Calculated properties

* ferroelectric orthorhombic hafnia, tungsten substitutional on hafnium (W_{Hf}), charge +1, spin 1/2, about C1 symmetry, nucleus: Hf with 7 O at 2.03 to 2.26 Å, 3.48 Å from the atom with the most spin: DD-PBE0 on HSE06 geometries (remark: the electron may be partly the host's own) net spin on the atom (in its Voronoi cell) 0.003 electrons
* hydroxylated wurtzite ZnO(0001), with 5.6 bridging OH per nm², reaction O-H* + SiCl4 → O-SiCl3* + HCl (first ligand exchange), 1.08 nm² cell: r2SCAN+rVV10 (remark: other bonds change too; the polar slab has an unscreened field) highest occupied level of the slab (after the step, with any gaseous product gone, relative to vacuum) -5.20 eV, lowest unoccupied level of the slab (after the step, with any gaseous product gone, relative to vacuum) -3.61 eV, change in the cell's outward dipole (after the step, with any gaseous product gone, from the surface before the step) -0.59 e Å
* an extra Ni atom in silicon-rich hydrogenated amorphous silicon nitride (SiN:H) with 13% H, charge -1, Fermi level at mid-gap, mean over cells' lowest sites: DFT-r2SCAN (remark: not checked against measurements; the glass is a bond-switching model; charge or spin leaves the guest in some cells) solution energy (against bulk Ni) 1.38 eV, solution energy (against a free Ni atom) -3.21 eV
* gallium antimonide (space group #216), lattice Ga atom given an initial recoil energy, E_PKA = 6.31 eV, single run, coordination 4 Sb, 144-atom box, 0 K, recoil angle ≈3° to [-1-1-1] and 68° to a PKA-to-neighbor bond vector, impact parameter b = 2.3 Å for Sb 4.5 Å ahead: r2SCAN molecular dynamics kinetic energy of the struck atom (at 58.81 fs) 3.11 eV, kinetic energy of the struck atom (at 88.66 fs) 1.80 eV, kinetic energy of the struck atom (at 132.8 fs) 0.46 eV, kinetic energy of the struck atom (at 192.8 fs) 0.07 eV, kinetic energy of the struck atom (at 290.3 fs) 0.02 eV, kinetic energy of the struck atom (at 440.3 fs) 0.41 eV
* Si3N4/GaN stack with interfaces on the polar GaN faces, N atom (bonded to 2 Si at 1.73 Å and 1 Ga at 1.94 Å; 2.6 Å from the defect's centre; 1.2 Å into the amorphous Si3N4 from the interface at the Ga face (0001) of GaN) at an N vacancy (charge 0; spin moment 1 μB; 3.4 Å into the amorphous Si3N4 from the interface at the Ga face (0001) of GaN) in a stack: PBEsol ΔSCF on HSE06 geometries (remark: atoms' shifts narrowly missed their lab check; one small model of the interface; the mean of any spin-split line) core-level N 1s binding-energy shift (relative to the same atom without the defect) 0.15 eV
* shorted metal-ferroelectric-metal structure of Pca2_1 Hf0.5Zr0.5O2(001) with Mo(110) as top and bottom electrodes, 8 cation planes, ordered alloy, bcc Mo strained to fit the film, single-domain abrupt model, P vs cubic fluorite, top-interface electrode layer of Al instead of Mo: RPBE on r2SCAN+rVV10 geometries (remark: not checked against measurements; an electrode reconstructed; such voltages were far off in lab checks, mostly with the wrong sign) built-in voltage (top electron barrier minus bottom, at zero displacement field) -0.54 V
* gas-phase dissociative ionization e⁻ + ScPhCl2 → ScPhCl + Cl⁺ + 2 e⁻: CCSD(T)//ωB97X-D3(BJ) (remark: not checked against measurements) thermochemical threshold energy at 0 K 18.27 eV
* diffusion of the pair of substitutional Ti and a vacancy on Al sites along the Σ3 (111)[1-10] symmetric tilt grain boundary in CsCl-type IrAl: RPBE (remark: not checked against measurements) migration barrier (along [1-10]) 1.61 eV, migration barrier (along [11-2]) 1.61 eV, migration barrier in the easiest direction minus the bulk's -1.67 eV, migration barrier in the easiest direction minus the bulk's, plus the segregation energy -0.91 eV
* amorphous In-Ga-Zn-O (In:Ga:Zn = 1:1:4), Zn atom (bonded to 3 O and 1 H; to 4 O without the defect; 1.81 Å from the defect) (the lower in coupling of 2 such) at an O vacancy holding one H (charge +1; as H on metal; the missing O was bonded to 1 In and 3 Zn; nearest metals Zn at 1.8 Å, Zn at 1.8 Å, Zn at 2.0 Å, In at 2.4 Å and Ga at 3.6 Å): HSE06 on r2SCAN geometries (remark: such values missed their lab check; a learned potential made the glass) quadrupole coupling C_Q of ⁶⁷Zn -35.3 MHz
* amorphous indium-gallium oxide (1:5 In:Ga), In atom (with a share of the trapped electrons; neighbours O at 2.16, 2.16, 2.22 and 2.35 Å; nearest metal Ga at 2.66 Å; 5.17 Å from the defect) at interstitial H (charge -1; as a hydroxyl; nearest metals Ga at 2.5 Å, In at 2.7 Å, Ga at 2.7 Å, Ga at 2.9 Å and Ga at 2.9 Å): r2SCAN ΔSCF (remark: not checked against measurements; a learned potential made the glass; metals trap two of the electrons, and in HSE06 such forms are almost never as stable as charge +1; without the cell's charged background, about 0.2 eV higher per unit of positive charge) core-level In 3d binding-energy shift (relative to its element's mean in the defect-free film) -0.36 eV
* beta-silicon nitride, oxygen–vacancy defect pair (O_{N}–V_{N}), on N bonded to 3 Si at 1.73 Å on average and N bonded to 3 Si at 1.74 Å on average, magnetization 1 μB per cell at charge +1 and 0 μB per cell at charge 0: HISS (remark: one charge is never the lowest (negative U); from an extrapolated curve; such barriers missed their lab check, and real ones can be far lower) classical capture barrier from the configuration-coordinate curves (electron capture at charge +1) 2.30 eV
* amorphous In-Ga-Zn-O (In:Ga:Zn = 4:1:1), O atom (bonded to 3 In; 3.99 Å from the defect) at interstitial H (charge -1; as a hydroxyl; nearest metals In at 2.4 Å, Ga at 2.5 Å, In at 2.5 Å, In at 2.6 Å and Zn at 2.7 Å): LAK on r2SCAN geometries (remark: such values missed their lab check; a learned potential made the glass; it may ionize in a larger cell; metals trap two of the electrons, and in HSE06 such forms are almost never as stable as charge +1; includes a lasting rearrangement of the glass) quadrupole coupling C_Q of ¹⁷O 3.17 MHz
* amorphous InGaZnO4 surface carrying 6.9 × 10¹⁴ OH/cm², band of the bend of OH bonded to Ga and In (the lower in wavenumber of 2 such; one mode per cell) at the reacting site after the step O-H* + O-Si(SiCl3)Cl2* → (O)2Si(SiCl3)Cl* + HCl (earlier: Si2Cl6 binds at O-H and loses Cl as HCl; SiCl3 = trichlorosilyl), simulation cell of 1.2 nm²: r2SCAN+rVV10 (remark: not checked against measurements; one small patch, and a learned potential made the glass; the product may have lower forms; less sure, as it couples to atoms that were held) infrared intensity (per cell, field normal to the surface) 17 km/mol
* Ti2AlN (space group #194), MAX phase, shear on the (0001) plane in the [2-1-10] direction, all other stress components relaxed: DFT-r2SCAN stiffness of the softest long-wavelength acoustic wave (at 14% shear strain) 28.0 GPa
* bare Ta(110) surface, surface Ta atom (bonded to H and 10 Ta, and to N of the adsorbate; level with the adsorbate-free surface's top heavy atom) beside the adsorbed product of the step NH3 → NH2* + H* (NH3 dissociates at a bond to H), at a coverage of 0.81/nm²: r2SCAN ΔSCF on r2SCAN+rVV10 geometries (remark: the product may have lower forms) core-level Ta 4f7/2 binding energy (from the Fermi level, calibrated to one measured line) 22.15 eV, core-level Ta 4f7/2 binding-energy shift (relative to the substrate's own line) 0.59 eV, initial-state part of the Ta 4f7/2 shift (relative to the substrate's own line) 0.67 eV, final-state (screening) part of the Ta 4f7/2 shift (relative to the substrate's own line) -0.08 eV
* aqueous cleavage of the In-O bond of In(OH)2(H2O)-OZn(OH)(H2O)2 (a cluster model of an oxide of In, Ga, Zn or Sn, such as IGZO or ITO) by H2O2 (keeping its O-O bond), explicit solvation by 3 further H2O, 1 mol dm⁻³ etchant, mechanism in which the metal first coordinates the new ligand: ωB97M-V/SMD//B3LYP-D4 (remark: this method missed its lab check; the metal has fewer neighbors than in many solids, so may react far more easily than its film; the metal may hold too few waters; ωB97M-V's barriers on metals are below measured ones; forms with a further bridge, which can be much lower, were left out) Gibbs energy barrier at 25 °C (largest rise from the reactants or any minimum reached first) 30.9 kJ/mol, log10 of the Eyring rate per bond in s⁻¹ (25 °C, 1 mol/L of etchant) 7.4
* O vacancy with added S near the amorphous HfO2/amorphous In2O3 interface, 2.4 Å from interface 1 on the amorphous In2O3 side: TASK (remark: one site in one model; one charge is only metastable; the glass itself may hold the carrier; includes a wider rearrangement of the stack; the same calculation in HSE06 missed its lab check) transition level above valence band of amorphous In2O3 (+4/+3) 2.80 eV
* interstitial Li in amorphous Si3N4, charge: +1, configurational average over supercells: DFT-r2SCAN (remark: a learned potential made the glass) strain energy of the glass (at the transition state of migration) 1.11 eV
* clean Cr2O3(01-12), reaction Cr* + 3 HCOOH(g) → Cr vacancy holding 3 H + Cr(HCOO)3(g) at a top Cr atom (originally bonded to 5 O), cell area 1.32 nm²: HSE06-D3(BJ)//r2SCAN+rVV10 (remark: r2SCAN+rVV10 missed its lab check on which materials etch; the last uptake includes an O atom's return to its site) overall reaction energy per atom removed -0.88 eV
* wurtzite aluminum nitride (space group #186), hafnium–lithium defect pair (Hf_{Al}–Li_{Al}), charge 0, spin 1/2, about C1 symmetry, nucleus: N with 3 Al at 1.89 to 1.91 Å and 1 Li at 2.26 Å, with the most spin: r2SCAN on HSE06 geometries (remark: in a test radical the isotropic part was over 25% off the all-electron value) isotropic ¹⁴N hyperfine coupling a 42.6 MHz, axial ¹⁴N hyperfine coupling b (A∥ = a + 2b) 34.5 MHz
* SiO2(101) (α-cristobalite, 4.9 single silanols/nm²), reaction O-AlMeCl* + N2O → O-AlCl(OMe)* + N2 (oxidant's insertion; following O-H* + AlMe2Cl → O-AlMeCl* + CH4; the grafted Al is bonded to one O and one OH of the surface), simulation cell of area 1.63 nm²: rev-vdW-DF2//r2SCAN+rVV10 (remark: not checked against measurements) adsorption energy before reaction (negative if bound) -0.23 eV, reaction energy (from the separated reactants to the separated products) -3.16 eV, reaction energy (from the separated reactants to the adsorbed products, before desorption) -3.28 eV, desorption energy of the gaseous product 0.12 eV
* Zn diffusing along the (11-21)[1-100] STGB of hcp Ru: DFT-r2SCAN (remark: this method missed its lab check) energy of the substitutional Zn above the most stable state of Zn there 0.00 eV, energy of the pair of substitutional Zn and a vacancy on Ru sites above the most stable state of Zn there 1.77 eV
* amorphous In-Ga-Zn-O (In:Ga:Zn = 3:2:1), In atom (neighbours O at 2.07, 2.12, 2.17 and 2.22 Å; H at 1.94 Å; nearest metal In at 3.25 Å; 1.94 Å from the defect) at an O vacancy holding one H (charge 0; as H on metal; the missing O was bonded to 2 In, 1 Ga and 1 Zn; nearest metals Zn at 1.9 Å, Ga at 2.0 Å, In at 2.5 Å, In at 3.0 Å and In at 3.6 Å): HSE06 on r2SCAN geometries (remark: not checked against measurements; a learned potential made the glass; it may ionize in a larger cell; this method's Ga and In couplings were 30 to 70% too small in two measured radicals; the isotropic part lacks core polarization; this form is never the stable one in HSE06) isotropic ¹¹⁵In hyperfine coupling 523 MHz, principal ¹¹⁵In hyperfine value (smallest in size) 504 MHz, principal ¹¹⁵In hyperfine value (middle in size) 506 MHz, principal ¹¹⁵In hyperfine value (largest in size) 558 MHz
* protolytic elimination of HCl from BClI2 + HI to form BI3 in the gas phase: ωB97M-V//ωB97X-D3(BJ) (remark: this method missed its lab check on activation energies) activation enthalpy at 298 K (from separated reactants, singlet path) 104.2 kJ/mol
* amorphous In-Ga-Zn-O (In:Ga:Zn = 2:1:2), O atom (bonded to 2 In and 1 Ga; 3.66 Å from the defect) at an O vacancy holding one H (charge -1; as H on metal; the missing O was bonded to 2 In and 1 Ga; nearest metals Ga at 1.6 Å, In at 1.6 Å, In at 2.8 Å, Ga at 3.2 Å and Zn at 3.5 Å): DFT-r2SCAN (remark: not checked against measurements; a learned potential made the glass; it may ionize in a larger cell; metals trap two of the electrons, and in HSE06 such forms are almost never as stable as charge +1; without the cell's charged background, about 0.2 eV higher per unit of positive charge; with the core hole its sign may differ) initial-state O 1s binding-energy shift (relative to its element's mean in the defect-free film) 0.16 eV, initial-state O 1s binding-energy shift (relative to the same atom without the defect) 0.18 eV
* molybdenum phosphide (space group #187), freestanding 1.13-nm-thick (11-20)-oriented thin film, slab of 7 atomic layers, ordered H adlayer (5.6 atoms/nm²) on the top surface, 300 K, transport along [0001], projected onto atomic spheres: DFT-r2SCAN (remark: magnetic here, unlike the bulk, perhaps spuriously; functionals differ widely on its moments) share of the ballistic conductance (layer 6 from the top, Mo/P) 12.2 %, share of the ballistic conductance (layer 7 from the top, Mo/P) 16.8 %
* the gas-phase ligand exchange NbH3Cl2 + SiH4 → NbH4Cl + SiH3Cl: CCSD(T)//ωB97X-D3(BJ) (remark: not checked against measurements) reaction enthalpy at 298 K 132.6 kJ/mol
* gas-phase dissociation MgCp(NEt2) → MgCp + NEt2: PBE0-D3(BJ)//ωB97X-D3(BJ) (remark: not checked against measurements) bond dissociation energy at 0 K 2.83 eV
* amorphous In-Ga-Zn-O (In:Ga:Zn = 1:3:2), O atom (bonded to 1 Ga and 2 Zn; to 1 Ga and 3 Zn without the defect; 3.08 Å from the defect) at an O vacancy with one H 3.6 Å away (charge -1; as H on metal; the missing O was bonded to 1 Ga and 3 Zn; the metals nearest to the vacant site are Zn at 1.2 Å, Ga at 1.6 Å, Zn at 2.4 Å, Ga at 3.0 Å and Ga at 3.5 Å): DFT-r2SCAN (remark: not checked against measurements; a learned potential made the glass; metals trap two of the electrons, and in HSE06 such forms are almost never as stable as charge +1; without the cell's charged background, about 0.2 eV higher per unit of positive charge; with the core hole its sign may differ) initial-state O 1s binding-energy shift (relative to its element's mean in the defect-free film) -0.12 eV, initial-state O 1s binding-energy shift (relative to the same atom without the defect) -0.37 eV
* cubic Y2O3 (space group Ia-3), Cu on Y's site, charge +1, spin 1/2, on the Y site with 6 O at a mean 2.28 Å, about C1 symmetry, nucleus: O with 4 Y at 2.28 to 2.37 Å, 2.7 Å from the atom with the most spin: DD-PBE0 on HSE06 geometries isotropic ¹⁷O hyperfine coupling a -20.9 MHz, axial ¹⁷O hyperfine coupling b (A∥ = a + 2b) -17.3 MHz, quadrupole coupling eQVzz/h of ¹⁷O -1.61 MHz, net spin on the atom (in its Voronoi cell) 0.099 electrons
* gaseous MoCp2(OH)2, name: bis(cyclopentadienyl)dihydroxomolybdenum: G0W0@ωB97X-D3(BJ)//ωB97X-D3(BJ) (remark: not checked against measurements) binding energy of occupied level 13 (counted from the highest, with levels of like energy grouped) 14.1 eV, binding energy of occupied level 14 (counted from the highest, with levels of like energy grouped) 14.2 eV, binding energy of occupied level 15 (counted from the highest, with levels of like energy grouped) 14.9 eV, binding energy of occupied level 16 (counted from the highest, with levels of like energy grouped) 17.8 eV, binding energy of occupied level 17 (counted from the highest, with levels of like energy grouped) 18.1 eV, binding energy of occupied level 18 (counted from the highest, with levels of like energy grouped) 18.6 eV
* In₃AlAs₄ (indium aluminum arsenide) (space group P4̄3m), bismuth substitutional on aluminum, ordered phase of the alloy: r2SCAN+rVV10 with HSE06 band edges (remark: spin-orbit coupling matters here, and is left out; a charge may not be stable) transition level above valence band (+2/+1) 0.16 eV, transition level below conduction band (+2/+1) 0.88 eV